Calculated properties

## barium metatantalate (Pbam), (010) surface plane, terminated by half a layer of Ba over O
DFT-r2SCAN results
tensile surface stress averaged over directions: -0.6 N/m

## Ti$_2$MnGa (P4/mmm), (100) surface plane, terminated by half a layer of Ti over MnGa
DFT-r2SCAN results
tensile surface stress averaged over directions: 2.2 N/m

## V$_2$B$_3$ (Cmcm), (110) surface plane, terminated by V over V and B
DFT-r2SCAN results
tensile surface stress averaged over directions: 2.0 N/m

## CrNb$_3$S$_6$ (P6$_3$22), (10$\bar{1}$0) surface plane, terminated by half a layer of Nb$_2$S$_4$ over CrNb$_2$S$_4$
DFT-r2SCAN results
tensile surface stress averaged over directions: 0.1 N/m

## NaCl-type rhodium monohydride, (110) surface plane, terminated by half a layer of RhH over RhH
DFT-r2SCAN results
tensile surface stress averaged over directions: 2.1 N/m

## barium hydride nitride (R$\bar{3}$m), (10$\bar{1}$4) surface plane, terminated by Ba over NH
DFT-r2SCAN results
tensile surface stress averaged over directions: 0.8 N/m

## Rb$_3$Au$_3$Sb$_2$ (R$\bar{3}$m), (01$\bar{1}$2) surface plane, terminated by half a layer of RbAu over Rb
r2SCAN+rVV10 results
tensile surface stress averaged over directions: 0.0 N/m

## SnS (Cmc21), (150) surface, ending in Sn over S and Sn
r2SCAN+rVV10 results
tensile surface stress averaged over directions: 0.6 N/m